When an O atom (bonded to 1 In, 1 Ga and 2 Zn; 3.05 Å from the defect) at interstitial H (charge -1; as H on metal; nearest metals In at 1.8 Å, Zn at 1.9 Å, Zn at 2.1 Å, Zn at 2.3 Å and In at 3.2 Å) in a-InGaZnO4 (cooling rate 3 K/ps) is calculated with r2SCAN meta-GGA (remark: not checked against measurements; a learned potential made the glass; usually not the lowest form at this charge; includes a lasting rearrangement of the glass; without the cell's charged background, about 0.2 eV higher per unit of positive charge; with the core hole its sign may differ), the O 1s XPS binding energy shift (initial-state approximation) referenced to the mean of all O sites in the defect-free film is 0.45 eV and the initial-state O 1s core-level binding energy shift relative to the same atom in the defect-free structure is 0.07 eV.
We ran r2SCAN meta-GGA on an O atom (bonded to 4 Zn; 3.18 Å from the defect) at interstitial H (charge -1; as a hydroxyl; nearest metals In at 2.4 Å, Zn at 2.5 Å, Zn at 2.6 Å, Zn at 2.8 Å and Zn at 2.9 Å) in In-Zn-O in the amorphous phase (In:Zn at. ratio 1:3) (remark: not checked against measurements; a learned potential made the glass; it may ionize in a larger cell; metals trap two of the electrons, and in HSE06 such forms are almost never as stable as charge +1; includes a lasting rearrangement of the glass; without the cell's charged background, about 0.2 eV higher per unit of positive charge; with the core hole its sign may differ) and found that its O 1s XPS binding energy shift (initial-state approximation) referenced to the mean of all O sites in the defect-free film is -0.07 eV and its initial-state O 1s core-level binding energy shift relative to the same atom in the defect-free structure is -0.02 eV.
When an O atom (bonded to 2 Ga and 1 Zn; 3.62 Å from the defect) at interstitial H (charge -1; as a hydroxyl; nearest metals Zn at 2.3 Å, Ga at 2.5 Å, Ga at 2.5 Å, Zn at 2.6 Å and Zn at 2.8 Å) in amorphous 2:1:2 indium-gallium-zinc oxide is calculated with r2SCAN meta-GGA (remark: not checked against measurements; a learned potential made the glass; metals trap two of the electrons, and in HSE06 such forms are almost never as stable as charge +1; without the cell's charged background, about 0.2 eV higher per unit of positive charge; with the core hole its sign may differ), the O 1s XPS binding energy shift (initial-state approximation) referenced to the mean of all O sites in the defect-free film is 0.02 eV and the initial-state O 1s core-level binding energy shift relative to the same atom in the defect-free structure is -0.22 eV.
When an O atom (neighbours Ga at 1.84 Å (which has 4 O), In at 2.04 Å (6 O), In at 2.13 Å (6 O); 2.95 Å from the defect) at an O vacancy holding one H (charge +1; as H on metal; the missing O was bonded to 1 In and 2 Ga; nearest metals Ga at 1.8 Å, In at 2.2 Å, Ga at 2.9 Å, Ga at 3.4 Å and Ga at 3.6 Å) in amorphous In-Ga-Zn oxide (In:Ga:Zn = 2:3:1) is calculated with r2SCAN meta-GGA (remark: not checked against measurements; a learned potential made the glass; includes a lasting rearrangement of the glass; without the cell's charged background, about 0.2 eV higher per unit of positive charge; with the core hole its sign may differ), the O 1s XPS binding energy shift (initial-state approximation) referenced to the mean of all O sites in the defect-free film is -0.40 eV and the initial-state O 1s core-level binding energy shift relative to the same atom in the defect-free structure is -0.35 eV.
We ran r2SCAN meta-GGA on an O atom (bonded to 4 Zn; 3.35 Å from the defect) at an O vacancy holding one H (charge +1; as H on metal; the missing O was bonded to 1 Ga and 3 Zn; nearest metals Ga at 1.8 Å, Zn at 1.9 Å, Zn at 2.4 Å, Zn at 3.0 Å and Zn at 3.2 Å) in Ga-Zn-O in the amorphous phase (Ga:Zn at. ratio 1:2) (remark: not checked against measurements; a learned potential made the glass; without the cell's charged background, about 0.2 eV higher per unit of positive charge; with the core hole its sign may differ) and found that its O 1s XPS binding energy shift (initial-state approximation) referenced to the mean of all O sites in the defect-free film is -0.07 eV and its initial-state O 1s core-level binding energy shift relative to the same atom in the defect-free structure is -0.20 eV.
We ran r2SCAN meta-GGA on an O atom (bonded to 3 In and 1 Zn; 3.63 Å from the defect) at interstitial H (charge +1; as a hydroxyl; nearest metals Zn at 2.3 Å, In at 2.6 Å, In at 2.7 Å, In at 2.8 Å and In at 2.8 Å) in In-Zn-O in the amorphous phase (In:Zn at. ratio 2:1) (remark: not checked against measurements; a learned potential made the glass; without the cell's charged background, about 0.2 eV higher per unit of positive charge; with the core hole its sign may differ) and found that its O 1s XPS binding energy shift (initial-state approximation) referenced to the mean of all O sites in the defect-free film is 0.14 eV and its initial-state O 1s core-level binding energy shift relative to the same atom in the defect-free structure is 0.07 eV.
When an O atom (bonded to 2 In and 2 Zn; 2.63 Å from the defect) at an O vacancy (charge 0; the missing O was bonded to 4 In; nearest metals In at 1.7 Å, In at 1.9 Å, In at 2.1 Å, In at 2.6 Å and Zn at 3.2 Å) in amorphous 5:1:3 indium-gallium-zinc oxide is calculated with r2SCAN meta-GGA (remark: not checked against measurements; a learned potential made the glass; it may ionize in a larger cell; with the core hole its sign may differ), the O 1s XPS binding energy shift (initial-state approximation) referenced to the mean of all O sites in the defect-free film is 0.31 eV and the initial-state O 1s core-level binding energy shift relative to the same atom in the defect-free structure is 0.32 eV.
When an O atom (bonded to 2 Ga; 3.74 Å from the defect) at an O vacancy holding two H (charge +2; as one H on metal and a hydroxyl; the missing O was bonded to 2 In, 1 Ga and 1 Zn; nearest metals Ga at 1.9 Å, Zn at 2.4 Å, In at 2.7 Å, In at 3.0 Å and In at 3.7 Å) in amorphous 3:2:1 indium-gallium-zinc oxide is calculated with r2SCAN meta-GGA (remark: not checked against measurements; a learned potential made the glass; without the cell's charged background, about 0.2 eV higher per unit of positive charge; with the core hole its sign may differ), the O 1s XPS binding energy shift (initial-state approximation) referenced to the mean of all O sites in the defect-free film is 0.16 eV and the initial-state O 1s core-level binding energy shift relative to the same atom in the defect-free structure is 0.17 eV.
When an O atom (bonded to 2 Ga; to 1 In and 2 Ga without the defect; 1.52 Å from the defect) at interstitial H (charge -1; as a hydroxyl; nearest metals Ga at 2.5 Å, Ga at 2.5 Å, Ga at 2.7 Å, Ga at 3.0 Å and Ga at 3.1 Å) in In-Ga-O in the amorphous phase (In:Ga at. ratio 1:5) is calculated with r2SCAN meta-GGA (remark: not checked against measurements; a learned potential made the glass; metals trap two of the electrons, and in HSE06 such forms are almost never as stable as charge +1; includes a lasting rearrangement of the glass; without the cell's charged background, about 0.2 eV higher per unit of positive charge; with the core hole its sign may differ), the O 1s XPS binding energy shift (initial-state approximation) referenced to the mean of all O sites in the defect-free film is -0.55 eV and the initial-state O 1s core-level binding energy shift relative to the same atom in the defect-free structure is -0.30 eV.
When an O atom (bonded to 1 In and 2 Ga; 3.23 Å from the defect) at interstitial H (charge -1; as H on metal; nearest metals Ga at 1.7 Å, Ga at 1.7 Å, Ga at 2.8 Å, Ga at 3.1 Å and Zn at 3.3 Å) in amorphous 2:1:1 indium-gallium-zinc oxide is calculated with r2SCAN meta-GGA (remark: not checked against measurements; a learned potential made the glass; usually not the lowest form at this charge; without the cell's charged background, about 0.2 eV higher per unit of positive charge; with the core hole its sign may differ), the O 1s XPS binding energy shift (initial-state approximation) referenced to the mean of all O sites in the defect-free film is -0.27 eV and the initial-state O 1s core-level binding energy shift relative to the same atom in the defect-free structure is -0.07 eV.
We ran r2SCAN meta-GGA on an O atom (bonded to 1 In and 3 Zn; 2.84 Å from the defect) at an O vacancy holding one H (charge +1; as H on metal; the missing O was bonded to 1 In, 1 Ga and 2 Zn; nearest metals Ga at 1.7 Å, In at 2.2 Å, Zn at 2.9 Å, Zn at 3.0 Å and Zn at 3.0 Å) in amorphous 3:1:2 indium-gallium-zinc oxide (remark: not checked against measurements; a learned potential made the glass; includes a lasting rearrangement of the glass; without the cell's charged background, about 0.2 eV higher per unit of positive charge; with the core hole its sign may differ) and found that its O 1s XPS binding energy shift (initial-state approximation) referenced to the mean of all O sites in the defect-free film is 0.56 eV and its initial-state O 1s core-level binding energy shift relative to the same atom in the defect-free structure is 0.26 eV.
When an O atom (bonded to 1 In and 2 Ga; 3.29 Å from the defect) at an O vacancy (charge 0; the missing O was bonded to 4 In; nearest metals In at 1.9 Å, In at 2.1 Å, In at 2.2 Å, Ga at 3.3 Å and In at 3.6 Å) in amorphous In-Ga oxide (In:Ga = 1:2) is calculated with r2SCAN meta-GGA (remark: not checked against measurements; a learned potential made the glass; with the core hole its sign may differ), the O 1s XPS binding energy shift (initial-state approximation) referenced to the mean of all O sites in the defect-free film is 0.65 eV and the initial-state O 1s core-level binding energy shift relative to the same atom in the defect-free structure is 0.03 eV.
When an O atom (bonded to 4 In; 3.31 Å from the defect) at interstitial H (charge -1; as a hydroxyl; nearest metals In at 2.6 Å, In at 2.6 Å, In at 2.8 Å, In at 2.9 Å and In at 3.0 Å) in amorphous 10:1:1 indium-gallium-zinc oxide is calculated with r2SCAN meta-GGA (remark: not checked against measurements; a learned potential made the glass; it may ionize in a larger cell; metals trap two of the electrons, and in HSE06 such forms are almost never as stable as charge +1; includes a lasting rearrangement of the glass; without the cell's charged background, about 0.2 eV higher per unit of positive charge; with the core hole its sign may differ), the O 1s XPS binding energy shift (initial-state approximation) referenced to the mean of all O sites in the defect-free film is -0.13 eV and the initial-state O 1s core-level binding energy shift relative to the same atom in the defect-free structure is -0.18 eV.
We ran r2SCAN meta-GGA on an O atom (bonded to 1 Ga and 2 Zn; 3.68 Å from the defect) at an O vacancy holding one H (charge -1; as H on metal; the missing O was bonded to 2 Ga and 1 Zn; nearest metals In at 1.8 Å, Zn at 2.1 Å, Ga at 2.7 Å, In at 3.0 Å and Ga at 3.1 Å) in amorphous In-Ga-Zn oxide (In:Ga:Zn = 1:1:2) (remark: not checked against measurements; a learned potential made the glass; it may ionize in a larger cell; metals trap two of the electrons, and in HSE06 such forms are almost never as stable as charge +1; without the cell's charged background, about 0.2 eV higher per unit of positive charge; with the core hole its sign may differ) and found that its O 1s XPS binding energy shift (initial-state approximation) referenced to the mean of all O sites in the defect-free film is -0.16 eV and its initial-state O 1s core-level binding energy shift relative to the same atom in the defect-free structure is 0.42 eV.
We ran r2SCAN meta-GGA on an O atom (bonded to 1 Ga and 2 Zn; to 1 Ga and 3 Zn without the defect; 3.91 Å from the defect) at an O vacancy (charge 0; the missing O was bonded to 2 In and 2 Zn; nearest metals In at 1.8 Å, In at 2.2 Å, Zn at 2.4 Å, Zn at 3.0 Å and Zn at 3.4 Å) in amorphous 1:1:4 indium-gallium-zinc oxide (remark: not checked against measurements; a learned potential made the glass; it may ionize in a larger cell; with the core hole its sign may differ) and found that its O 1s XPS binding energy shift (initial-state approximation) referenced to the mean of all O sites in the defect-free film is -0.15 eV and its initial-state O 1s core-level binding energy shift relative to the same atom in the defect-free structure is -0.16 eV.
When an O atom (bonded to 2 Ga and 1 Zn; 3.53 Å from the defect) at an O vacancy holding two H (charge +2; as one H on metal and a hydroxyl; the missing O was bonded to 3 Ga; nearest metals Ga at 1.6 Å, Ga at 2.0 Å, Ga at 2.7 Å, Ga at 3.4 Å and Ga at 3.4 Å) in Ga-Zn-O in the amorphous phase (Ga:Zn at. ratio 2:1) is calculated with r2SCAN meta-GGA (remark: not checked against measurements; a learned potential made the glass; includes a lasting rearrangement of the glass; without the cell's charged background, about 0.2 eV higher per unit of positive charge; with the core hole its sign may differ), the O 1s XPS binding energy shift (initial-state approximation) referenced to the mean of all O sites in the defect-free film is -0.33 eV and the initial-state O 1s core-level binding energy shift relative to the same atom in the defect-free structure is 0.20 eV.
We ran r2SCAN meta-GGA on an O atom (bonded to 2 In and 2 Zn; 3.11 Å from the defect) at an O vacancy holding one H (charge -1; as H on metal; the missing O was bonded to 3 In; nearest metals In at 2.1 Å, In at 2.1 Å, In at 2.3 Å, In at 3.5 Å and Zn at 3.5 Å) in In-Zn-O in the amorphous phase (In:Zn at. ratio 1:5) (remark: not checked against measurements; a learned potential made the glass; it may ionize in a larger cell; metals trap two of the electrons, and in HSE06 such forms are almost never as stable as charge +1; without the cell's charged background, about 0.2 eV higher per unit of positive charge; with the core hole its sign may differ) and found that its O 1s XPS binding energy shift (initial-state approximation) referenced to the mean of all O sites in the defect-free film is 0.10 eV and its initial-state O 1s core-level binding energy shift relative to the same atom in the defect-free structure is -0.02 eV.
We ran r2SCAN meta-GGA on an O atom (bonded to 2 In and 1 Ga; 3.48 Å from the defect) at interstitial H (charge -1; as a hydroxyl; nearest metals Ga at 2.5 Å, Ga at 2.5 Å, In at 2.5 Å, In at 2.6 Å and In at 2.7 Å) in In-Ga-O in the amorphous phase (In:Ga at. ratio 3:1) (remark: not checked against measurements; a learned potential made the glass; metals trap two of the electrons, and in HSE06 such forms are almost never as stable as charge +1; without the cell's charged background, about 0.2 eV higher per unit of positive charge; with the core hole its sign may differ) and found that its O 1s XPS binding energy shift (initial-state approximation) referenced to the mean of all O sites in the defect-free film is -0.28 eV and its initial-state O 1s core-level binding energy shift relative to the same atom in the defect-free structure is 0.04 eV.
When an O atom (bonded to 1 In, 2 Ga and 1 Zn; to 2 In and 1 Ga without the defect; 2.12 Å from the defect) at an O vacancy holding one H (charge -1; as H on metal; the missing O was bonded to 2 Ga and 1 Zn; nearest metals Zn at 1.9 Å, Ga at 2.0 Å, Ga at 2.7 Å, Ga at 3.2 Å and In at 3.4 Å) in amorphous 1:3:2 indium-gallium-zinc oxide is calculated with r2SCAN meta-GGA (remark: not checked against measurements; a learned potential made the glass; metals trap two of the electrons, and in HSE06 such forms are almost never as stable as charge +1; without the cell's charged background, about 0.2 eV higher per unit of positive charge; with the core hole its sign may differ), the O 1s XPS binding energy shift (initial-state approximation) referenced to the mean of all O sites in the defect-free film is 0.16 eV and the initial-state O 1s core-level binding energy shift relative to the same atom in the defect-free structure is -0.03 eV.
When an O atom (bonded to 3 Ga; 3.72 Å from the defect) at interstitial H (charge -1; as H on metal; nearest metals Ga at 1.6 Å, Ga at 2.8 Å, Ga at 2.9 Å, Ga at 3.0 Å and Ga at 3.2 Å) in amorphous form of Ga2O3 is calculated with r2SCAN meta-GGA (remark: not checked against measurements; a learned potential made the glass; usually not the lowest form at this charge; without the cell's charged background, about 0.2 eV higher per unit of positive charge; with the core hole its sign may differ), the O 1s XPS binding energy shift (initial-state approximation) referenced to the mean of all O sites in the defect-free film is 0.55 eV and the initial-state O 1s core-level binding energy shift relative to the same atom in the defect-free structure is 0.01 eV.
When an O atom (bonded to 4 In; 2.54 Å from the defect) at interstitial H (charge -1; as H on metal; nearest metals Zn at 1.7 Å, In at 2.0 Å, Ga at 2.5 Å, Zn at 3.0 Å and In at 3.1 Å) in amorphous In-Ga-Zn oxide (In:Ga:Zn = 4:2:3) is calculated with r2SCAN meta-GGA (remark: not checked against measurements; a learned potential made the glass; usually not the lowest form at this charge; includes a lasting rearrangement of the glass; without the cell's charged background, about 0.2 eV higher per unit of positive charge; with the core hole its sign may differ), the O 1s XPS binding energy shift (initial-state approximation) referenced to the mean of all O sites in the defect-free film is -0.14 eV and the initial-state O 1s core-level binding energy shift relative to the same atom in the defect-free structure is -0.13 eV.
When an O atom (neighbours Ga at 1.90 Å (which has 3 O), In at 2.14 Å (5 O), In at 2.14 Å (5 O); 2.89 Å from the defect) at interstitial H (charge -1; as H on metal; nearest metals Ga at 1.6 Å, In at 2.5 Å, Zn at 3.3 Å, Zn at 3.3 Å and In at 3.3 Å) in amorphous 2:2:1 indium-gallium-zinc oxide is calculated with r2SCAN meta-GGA (remark: not checked against measurements; a learned potential made the glass; usually not the lowest form at this charge; without the cell's charged background, about 0.2 eV higher per unit of positive charge; with the core hole its sign may differ), the O 1s XPS binding energy shift (initial-state approximation) referenced to the mean of all O sites in the defect-free film is -0.24 eV and the initial-state O 1s core-level binding energy shift relative to the same atom in the defect-free structure is -0.46 eV.
When an O atom (bonded to 3 In and 1 Zn; 2.97 Å from the defect) at an O vacancy (charge +2; the missing O was bonded to 3 In and 2 Zn; nearest metals In at 2.0 Å, In at 2.4 Å, Zn at 2.5 Å, Zn at 2.7 Å and In at 2.7 Å) in amorphous In-Zn oxide (In:Zn = 1:1) is calculated with r2SCAN meta-GGA (remark: not checked against measurements; a learned potential made the glass; without the cell's charged background, about 0.2 eV higher per unit of positive charge; with the core hole its sign may differ), the O 1s XPS binding energy shift (initial-state approximation) referenced to the mean of all O sites in the defect-free film is -0.12 eV and the initial-state O 1s core-level binding energy shift relative to the same atom in the defect-free structure is 0.12 eV.
We ran r2SCAN meta-GGA on an O atom (bonded to 1 Ga and 2 Zn; 4.00 Å from the defect) at interstitial H (charge +1; as a hydroxyl; nearest metals Zn at 2.4 Å, Zn at 2.6 Å, Zn at 2.6 Å, Zn at 3.0 Å and Ga at 3.0 Å) in Ga-Zn-O in the amorphous phase (Ga:Zn at. ratio 1:5) (remark: not checked against measurements; a learned potential made the glass; without the cell's charged background, about 0.2 eV higher per unit of positive charge; with the core hole its sign may differ) and found that its O 1s XPS binding energy shift (initial-state approximation) referenced to the mean of all O sites in the defect-free film is -0.41 eV and its initial-state O 1s core-level binding energy shift relative to the same atom in the defect-free structure is 0.21 eV.
We ran r2SCAN meta-GGA on an O atom (bonded to 2 Ga and 1 Zn; 3.96 Å from the defect) at interstitial H (charge -1; as H on metal; nearest metals Ga at 1.6 Å, Ga at 2.5 Å, In at 2.7 Å, Ga at 2.9 Å and Ga at 3.4 Å) in amorphous 1:4:1 indium-gallium-zinc oxide (remark: not checked against measurements; a learned potential made the glass; usually not the lowest form at this charge; without the cell's charged background, about 0.2 eV higher per unit of positive charge; with the core hole its sign may differ) and found that its O 1s XPS binding energy shift (initial-state approximation) referenced to the mean of all O sites in the defect-free film is -0.40 eV and its initial-state O 1s core-level binding energy shift relative to the same atom in the defect-free structure is -0.08 eV.
When an O atom (bonded to 1 In and 3 Zn; 3.89 Å from the defect) at interstitial H (charge -1; as a hydroxyl; nearest metals Zn at 2.4 Å, Ga at 2.4 Å, Zn at 2.6 Å, Ga at 2.9 Å and Zn at 3.2 Å) in amorphous 1:3:6 indium-gallium-zinc oxide is calculated with r2SCAN meta-GGA (remark: not checked against measurements; a learned potential made the glass; it may ionize in a larger cell; metals trap two of the electrons, and in HSE06 such forms are almost never as stable as charge +1; without the cell's charged background, about 0.2 eV higher per unit of positive charge; with the core hole its sign may differ), the O 1s XPS binding energy shift (initial-state approximation) referenced to the mean of all O sites in the defect-free film is -0.38 eV and the initial-state O 1s core-level binding energy shift relative to the same atom in the defect-free structure is -0.11 eV.
We ran r2SCAN meta-GGA on an O atom (bonded to 3 In and 1 Ga; 2.66 Å from the defect) at an O vacancy (charge +2; the missing O was bonded to 3 In; nearest metals In at 1.9 Å, In at 2.3 Å, In at 2.4 Å, In at 3.1 Å and Ga at 3.2 Å) in In-Ga-O in the amorphous phase (In:Ga at. ratio 1:1) (remark: not checked against measurements; a learned potential made the glass; without the cell's charged background, about 0.2 eV higher per unit of positive charge; with the core hole its sign may differ) and found that its O 1s XPS binding energy shift (initial-state approximation) referenced to the mean of all O sites in the defect-free film is 0.55 eV and its initial-state O 1s core-level binding energy shift relative to the same atom in the defect-free structure is 0.14 eV.
When an O atom (bonded to 2 Ga and 1 Zn; 2.57 Å from the defect) at an O vacancy holding two H (charge +2; as one H on metal and a hydroxyl; the missing O was bonded to 3 Ga; nearest metals Ga at 1.8 Å, Ga at 1.9 Å, Ga at 2.2 Å, Ga at 3.4 Å and Ga at 3.7 Å) in Ga-Zn-O in the amorphous phase (Ga:Zn at. ratio 5:1) is calculated with r2SCAN meta-GGA (remark: not checked against measurements; a learned potential made the glass; without the cell's charged background, about 0.2 eV higher per unit of positive charge; with the core hole its sign may differ), the O 1s XPS binding energy shift (initial-state approximation) referenced to the mean of all O sites in the defect-free film is -0.69 eV and the initial-state O 1s core-level binding energy shift relative to the same atom in the defect-free structure is 0.55 eV.
We ran r2SCAN meta-GGA on an O atom (bonded to 3 Zn; 2.93 Å from the defect) at an O vacancy holding one H (charge +1; as H on metal; the missing O was bonded to 1 Ga and 3 Zn; nearest metals Zn at 1.7 Å, Zn at 1.8 Å, Zn at 2.6 Å, Ga at 3.2 Å and Ga at 3.2 Å) in Ga-Zn-O in the amorphous phase (Ga:Zn at. ratio 1:1) (remark: not checked against measurements; a learned potential made the glass; includes a lasting rearrangement of the glass; without the cell's charged background, about 0.2 eV higher per unit of positive charge; with the core hole its sign may differ) and found that its O 1s XPS binding energy shift (initial-state approximation) referenced to the mean of all O sites in the defect-free film is -0.47 eV and its initial-state O 1s core-level binding energy shift relative to the same atom in the defect-free structure is -0.05 eV.
When an O atom (bonded to 2 In, 1 Ga and 1 Zn; 3.83 Å from the defect) at an O vacancy holding one H (charge +1; as H on metal; the missing O was bonded to 3 In; nearest metals In at 2.1 Å, In at 2.1 Å, In at 2.1 Å, Ga at 3.5 Å and In at 3.8 Å) in amorphous 3:1:1 indium-gallium-zinc oxide is calculated with r2SCAN meta-GGA (remark: not checked against measurements; a learned potential made the glass; without the cell's charged background, about 0.2 eV higher per unit of positive charge; with the core hole its sign may differ), the O 1s XPS binding energy shift (initial-state approximation) referenced to the mean of all O sites in the defect-free film is 0.21 eV and the initial-state O 1s core-level binding energy shift relative to the same atom in the defect-free structure is -0.03 eV.
We ran r2SCAN meta-GGA on an O atom (bonded to 4 In; 3.40 Å from the defect) at interstitial H (charge +1; as a hydroxyl; nearest metals In at 2.7 Å, In at 2.7 Å, In at 2.7 Å, In at 2.8 Å and In at 2.9 Å) in amorphous form of In2O3 (remark: not checked against measurements; a learned potential made the glass; without the cell's charged background, about 0.2 eV higher per unit of positive charge; with the core hole its sign may differ) and found that its O 1s XPS binding energy shift (initial-state approximation) referenced to the mean of all O sites in the defect-free film is 0.20 eV and its initial-state O 1s core-level binding energy shift relative to the same atom in the defect-free structure is 0.25 eV.
We ran r2SCAN meta-GGA on an O atom (bonded to 2 In, 1 Ga and 1 Zn; 2.83 Å from the defect) at interstitial H (charge -1; as H on metal; nearest metals Zn at 1.6 Å, In at 2.0 Å, Zn at 3.0 Å, Ga at 3.1 Å and Zn at 3.2 Å) in amorphous In-Ga-Zn oxide (In:Ga:Zn = 5:1:6) (remark: not checked against measurements; a learned potential made the glass; usually not the lowest form at this charge; without the cell's charged background, about 0.2 eV higher per unit of positive charge; with the core hole its sign may differ) and found that its O 1s XPS binding energy shift (initial-state approximation) referenced to the mean of all O sites in the defect-free film is 0.01 eV and its initial-state O 1s core-level binding energy shift relative to the same atom in the defect-free structure is -0.08 eV.